First-principles data

a learned potential (on structures that it relaxed and DFT didn't) run on Mg3Sc (P4/nmm), ion: H, by: interstitial, directions: 1 finished: MLFF-predicted migration energy Em of H_i along the easiest route = 0.59 eV